| Compound | Method | E_rel (start = 0) [eV] |
|---|---|---|
| Si: the Si(001) surface with 2 Br and 1 H added, and 2 Si removed, structure aac9a6 | PBEsol | -2.45 |